Simulation summary

Within DFT-r2SCAN, a Ga atom (bonded to 5 O; 3.57 Å from the defect) at an O vacancy (charge +2; the missing O was bonded to 1 In and 2 Ga; nearest metals Ga at 2.5 Å, In at 2.7 Å, In at 3.4 Å, Ga at 3.6 Å and Ga at 3.7 Å) in amorphous indium-gallium oxide (1:5 In:Ga) (remark: such values missed their lab check; a learned potential made the glass; includes a lasting rearrangement of the glass) is found to have a quadrupole interaction constant C_Q of the ⁷¹Ga nucleus of 11.1 MHz and an electric-field-gradient (EFG) asymmetry η of 0.52.
Within HSE06 on r2SCAN geometries, a Ga atom (bonded to 5 O; to 4 O without the defect; 3.83 Å from the defect) at an O vacancy with one H 2.5 Å away (charge -1; as H on metal; the missing O was bonded to 1 Ga and 3 Zn; the metals nearest to the vacant site are Ga at 1.6 Å, Zn at 1.6 Å, Zn at 1.7 Å, Zn at 2.5 Å and Ga at 3.2 Å) in amorphous Ga-Zn oxide (Ga:Zn = 1:5) (remark: such values missed their lab check; a learned potential made the glass; metals trap two of the electrons, and in HSE06 such forms are almost never as stable as charge +1; the sign means little, as η is near 1) is found to have a quadrupole interaction constant C_Q of the ⁷¹Ga nucleus of -6.7 MHz.
Within LAK on r2SCAN geometries, a Ga atom (bonded to 4 O; 1.83 Å from the defect) at an O vacancy with one H 4.4 Å away (charge +1; as H on metal; the missing O was bonded to 2 Ga and 1 Zn; the metals nearest to the vacant site are Ga at 1.8 Å, Ga at 2.0 Å, Zn at 2.7 Å, Zn at 2.9 Å and Zn at 3.2 Å) in non-crystalline InGaZnO4 formed by cooling at 3 kelvin per picosecond (remark: such values missed their lab check; a learned potential made the glass) is found to have a quadrupole interaction constant C_Q of the ⁷¹Ga nucleus of 26.7 MHz.
Within DFT-r2SCAN, a Ga atom (bonded to 4 O at 1.82 to 1.86 Å) in amorphous gallium-zinc oxide (1:1 Ga:Zn) (defect-free, melt-quenched sample 4) (remark: such values missed their lab check; a learned potential made the glass; the sign means little, as η is near 1) is found to have a quadrupole interaction constant C_Q of the ⁷¹Ga nucleus of 9.9 MHz and an electric-field-gradient (EFG) asymmetry η of 0.95.
A Ga atom (neighbours O at 1.84, 1.90 and 1.94 Å; H at 1.53 Å; nearest metal Ga at 3.02 Å; 1.53 Å from the defect) at an O vacancy holding one H (charge -1; as H on metal; the missing O was bonded to 3 Ga; nearest metals Ga at 1.6 Å, In at 2.2 Å, Ga at 2.3 Å, Ga at 2.9 Å and Ga at 3.4 Å) in amorphous In-Ga oxide (In:Ga = 1:2) was studied in DFT-r2SCAN (remark: such values missed their lab check; a learned potential made the glass; metals trap two of the electrons, and in HSE06 such forms are almost never as stable as charge +1), where its quadrupole interaction constant C_Q of the ⁷¹Ga nucleus equals 26.0 MHz and its electric-field-gradient (EFG) asymmetry η equals 0.64.
A Ga atom (bonded to 5 O; 3.97 Å from the defect) at an O vacancy (charge 0; the missing O was bonded to 3 In and 1 Ga; nearest metals Ga at 1.6 Å, In at 2.0 Å, In at 2.6 Å, In at 2.6 Å and In at 3.6 Å) in amorphous indium gallium zinc oxide with an atomic ratio of In:Ga:Zn = 3:2:1 was studied in DFT-r2SCAN (remark: such values missed their lab check; a learned potential made the glass), where its quadrupole interaction constant C_Q of the ⁷¹Ga nucleus equals -13.8 MHz and its electric-field-gradient (EFG) asymmetry η equals 0.88.
A Ga atom (bonded to 4 O; 3.00 Å from the defect) at an O vacancy holding two H (charge 0; as two H on metals; the missing O was bonded to 2 Ga and 1 Zn; nearest metals Ga at 1.7 Å, Zn at 1.8 Å, Ga at 2.1 Å, Ga at 3.0 Å and Ga at 3.3 Å) in amorphous Ga-Zn oxide (Ga:Zn = 2:1) was studied in DFT-r2SCAN (remark: such values missed their lab check; a learned potential made the glass), where its quadrupole interaction constant C_Q of the ⁷¹Ga nucleus equals 13.3 MHz and its electric-field-gradient (EFG) asymmetry η equals 0.30.
A Ga atom (bonded to 5 O; 3.92 Å from the defect) at an O vacancy holding two H (charge +2; as one H on metal and a hydroxyl; the missing O was bonded to 3 Ga; nearest metals Ga at 1.9 Å, Ga at 2.0 Å, Ga at 2.1 Å, Zn at 3.0 Å and Ga at 3.1 Å) in amorphous Ga-Zn oxide (Ga:Zn = 5:1) was studied in HSE06 on r2SCAN geometries (remark: such values missed their lab check; a learned potential made the glass), where its quadrupole interaction constant C_Q of the ⁷¹Ga nucleus equals -17.7 MHz.
Within DFT-r2SCAN, a Ga atom (bonded to 4 O at 1.83 to 2.00 Å) in amorphous indium gallium zinc oxide with an atomic ratio of In:Ga:Zn = 1:2:1 (defect-free, melt-quenched sample 6) (remark: such values missed their lab check; a learned potential made the glass) is found to have a quadrupole interaction constant C_Q of the ⁷¹Ga nucleus of 27.3 MHz and an electric-field-gradient (EFG) asymmetry η of 0.59.
A Ga atom (bonded to 4 O; 3.87 Å from the defect) at interstitial H (charge -1; as H on metal; nearest metals Ga at 1.7 Å, Ga at 1.8 Å, Ga at 2.7 Å, Ga at 2.9 Å and Zn at 3.2 Å) in amorphous indium gallium zinc oxide with an atomic ratio of In:Ga:Zn = 1:4:1 was studied in LAK on r2SCAN geometries (remark: such values missed their lab check; a learned potential made the glass; usually not the lowest form at this charge), where its quadrupole interaction constant C_Q of the ⁷¹Ga nucleus equals -8.8 MHz.
A Ga atom (bonded to 4 O; 3.67 Å from the defect) at interstitial H (charge +1; as a hydroxyl; nearest metals Ga at 2.3 Å, Ga at 2.6 Å, Ga at 2.7 Å, Ga at 2.7 Å and Ga at 2.9 Å) in amorphous Ga2O3 was studied in LAK on r2SCAN geometries (remark: such values missed their lab check; a learned potential made the glass; the sign means little, as η is near 1), where its quadrupole interaction constant C_Q of the ⁷¹Ga nucleus equals 20.5 MHz.
A Ga atom (bonded to 4 O; 2.54 Å from the defect) at interstitial H (charge -1; as H on metal; nearest metals Zn at 1.6 Å, Zn at 1.9 Å, Ga at 2.5 Å, Zn at 2.6 Å and Ga at 3.0 Å) in amorphous In-Ga-Zn oxide (In:Ga:Zn = 1:1:2) was studied in DFT-r2SCAN (remark: such values missed their lab check; a learned potential made the glass; usually not the lowest form at this charge), where its quadrupole interaction constant C_Q of the ⁷¹Ga nucleus equals -22.2 MHz and its electric-field-gradient (EFG) asymmetry η equals 0.71.
A Ga atom (bonded to 4 O; 3.79 Å from the defect) at interstitial H (charge -1; as H on metal; nearest metals Ga at 1.5 Å, Ga at 2.6 Å, Zn at 2.9 Å, Zn at 3.0 Å and Ga at 3.1 Å) in amorphous Ga-Zn oxide (Ga:Zn = 1:2) was studied in HSE06 on r2SCAN geometries (remark: such values missed their lab check; a learned potential made the glass; usually not the lowest form at this charge; includes a lasting rearrangement of the glass), where its quadrupole interaction constant C_Q of the ⁷¹Ga nucleus equals 12.6 MHz.
A Ga atom (bonded to 4 O; 3.97 Å from the defect) (the higher in coupling of 2 such) at an O vacancy with one H 4.2 Å away (charge -1; as H on metal; the missing O was bonded to 4 Zn; the metals nearest to the vacant site are Zn at 1.5 Å, Zn at 1.7 Å, In at 2.1 Å, Zn at 2.7 Å and Zn at 3.3 Å) in amorphous indium gallium zinc oxide with an atomic ratio of In:Ga:Zn = 1:1:4 was studied in HSE06 on r2SCAN geometries (remark: such values missed their lab check; a learned potential made the glass; it may ionize in a larger cell; metals trap two of the electrons, and in HSE06 such forms are almost never as stable as charge +1), where its quadrupole interaction constant C_Q of the ⁷¹Ga nucleus equals 15.9 MHz.
Within DFT-r2SCAN, a Ga atom (with a share of the trapped electrons; neighbours O at 1.87, 1.87 and 1.94 Å; nearest metal Zn at 2.53 Å; 1.7 Å from the defect) at an O vacancy holding one H (charge -1; as H on metal; the missing O was bonded to 1 Ga and 3 Zn; nearest metals Zn at 1.5 Å, Ga at 1.7 Å, Zn at 2.0 Å, Zn at 2.3 Å and Ga at 3.5 Å) in amorphous indium gallium zinc oxide with an atomic ratio of In:Ga:Zn = 1:3:6 (remark: such values missed their lab check; a learned potential made the glass; metals trap two of the electrons, and in HSE06 such forms are almost never as stable as charge +1) is found to have a quadrupole interaction constant C_Q of the ⁷¹Ga nucleus of 15.4 MHz and an electric-field-gradient (EFG) asymmetry η of 0.38.
Within LAK on r2SCAN geometries, a Ga atom (bonded to 5 O; to 4 O without the defect; 3.73 Å from the defect) at interstitial H (charge +1; as a hydroxyl; nearest metals Ga at 2.5 Å, Ga at 2.6 Å, Ga at 2.6 Å, Zn at 2.7 Å and In at 2.8 Å) in amorphous indium gallium zinc oxide with an atomic ratio of In:Ga:Zn = 2:3:1 (remark: such values missed their lab check; a learned potential made the glass) is found to have a quadrupole interaction constant C_Q of the ⁷¹Ga nucleus of -21.3 MHz.
Within LAK on r2SCAN geometries, a Ga atom (with a share of the trapped electrons; neighbours O at 1.94, 1.95, 1.97 and 2.19 Å; nearest metal In at 2.81 Å; 1.69 Å from the defect) at an O vacancy with one H 2.6 Å away (charge -1; as H on metal; the missing O was bonded to 3 In and 1 Zn; the metals nearest to the vacant site are Ga at 1.7 Å, In at 1.7 Å, In at 2.5 Å, In at 2.9 Å and Zn at 3.2 Å) in amorphous indium gallium zinc oxide with an atomic ratio of In:Ga:Zn = 4:1:1 (remark: such values missed their lab check; a learned potential made the glass; metals trap two of the electrons, and in HSE06 such forms are almost never as stable as charge +1; the sign means little, as η is near 1) is found to have a quadrupole interaction constant C_Q of the ⁷¹Ga nucleus of -9.7 MHz and an electric-field-gradient (EFG) asymmetry η of 0.97.
A Ga atom (bonded to 4 O; 3.24 Å from the defect) at interstitial H (charge +1; as a hydroxyl; nearest metals Ga at 2.5 Å, In at 2.6 Å, In at 2.9 Å, Ga at 3.1 Å and Ga at 3.2 Å) in amorphous indium-gallium oxide (1:1 In:Ga) was studied in LAK on r2SCAN geometries (remark: such values missed their lab check; a learned potential made the glass), where its quadrupole interaction constant C_Q of the ⁷¹Ga nucleus equals 20.9 MHz.
Within DFT-r2SCAN, a Ga atom (bonded to 5 O; to 4 O without the defect; 3.79 Å from the defect) at interstitial H (charge +1; as a hydroxyl; nearest metals Zn at 2.4 Å, Zn at 2.5 Å, In at 2.5 Å, Ga at 2.7 Å and In at 2.7 Å) in amorphous indium gallium zinc oxide with an atomic ratio of In:Ga:Zn = 2:1:3 (remark: such values missed their lab check; a learned potential made the glass; includes a lasting rearrangement of the glass) is found to have a quadrupole interaction constant C_Q of the ⁷¹Ga nucleus of 14.4 MHz and an electric-field-gradient (EFG) asymmetry η of 0.59.
Within DFT-r2SCAN, a Ga atom (bonded to 4 O; 3.61 Å from the defect) at an O vacancy holding one H (charge -1; as H on metal; the missing O was bonded to 2 Ga and 2 Zn; nearest metals Ga at 1.8 Å, Zn at 2.2 Å, Ga at 2.4 Å, Zn at 3.3 Å and Ga at 3.6 Å) in amorphous indium gallium zinc oxide with an atomic ratio of In:Ga:Zn = 1:3:2 (remark: such values missed their lab check; a learned potential made the glass; metals trap two of the electrons, and in HSE06 such forms are almost never as stable as charge +1) is found to have a quadrupole interaction constant C_Q of the ⁷¹Ga nucleus of -19.5 MHz and an electric-field-gradient (EFG) asymmetry η of 0.63.